Cu<sub>3</sub>Pt (Pm-3m) | DFT-r2SCAN | electron-phonon coupling constant λ: 0.128 | electrons' mean free path at 300 K: 30.21 nm
Ag7In (Fm-3m) | DFT-r2SCAN | electron-phonon coupling constant λ: 0.201 | electrons' mean free path at 300 K: 28.61 nm
PtAg<sub>7</sub> (Fm-3m), fixed Rh<sub>7</sub>Pt cell | DFT-PBEsol | electron-phonon coupling constant λ: 0.064 | electrons' mean free path at 300 K: 82.47 nm
ZnCuSr<sub>2</sub> (Amm2), fixed Sr<sub>2</sub>IrZn cell | DFT-r2SCAN | electron-phonon coupling constant λ: 0.294 | electrons' mean free path at 300 K: 9.038 nm
Al<sub>7</sub>Cu (Pmmm), fixed AgAl<sub>7</sub> cell | DFT-r2SCAN | electron-phonon coupling constant λ: 0.522 | electrons' mean free path at 300 K: 13.50 nm
AlZnLa (Ima2) | DFT-PBEsol (remark: doubtful) | electron-phonon coupling constant λ: 0.266 | electrons' mean free path at 300 K: 7.920 nm
WV<sub>4</sub>Zr (F-43m), fixed TiV<sub>4</sub>W cell | DFT-PBEsol | electron-phonon coupling constant λ: 1.531 | electrons' mean free path at 300 K: 1.808 nm
CdPd<sub>3</sub> (Pmm2) | DFT-PBEsol | electron-phonon coupling constant λ: 0.200 | electrons' mean free path at 300 K: 11.48 nm
LaYPtCu (Amm2) | DFT-r2SCAN | electron-phonon coupling constant λ: 0.536 | electrons' mean free path at 300 K: 4.468 nm
ScAgCuIn (F-43m) | DFT-r2SCAN | electron-phonon coupling constant λ: 0.326 | electrons' mean free path at 300 K: 8.683 nm
Pt3Zn (Cmmm) | DFT-PBEsol | electron-phonon coupling constant λ: 0.273 | electrons' mean free path at 300 K: 10.98 nm
SnMo<sub>2</sub>P (Pmn2<sub>1</sub>), fixed Mo<sub>2</sub>AsP cell | DFT-r2SCAN | electron-phonon coupling constant λ: 0.800 | electrons' mean free path at 300 K: 2.512 nm
ScYB<sub>4</sub> (Pmma), 2/2 SL | DFT-r2SCAN | electron-phonon coupling constant λ: 0.384 | electrons' mean free path at 300 K: 9.540 nm
Sc3AlC (Cmmm), on the lattice of Sc3AlO | DFT-r2SCAN (remark: doubtful) | electron-phonon coupling constant λ: 0.304 | electrons' mean free path at 300 K: 3.987 nm
ZnBa (Pm-3m) | DFT-r2SCAN | electron-phonon coupling constant λ: 0.564 | electrons' mean free path at 300 K: 5.315 nm
AlZnCuTi (F-43m) | DFT-r2SCAN (remark: doubtful: two programs disagree under PBEsol) | electron-phonon coupling constant λ: 0.292